When a two-dimensional structure of orthorhombic AgF2 (2 layers) is calculated with PBEsol+D3(BJ), the DOS within ~0.2 eV of E_F is 0.626 states/eV per atom.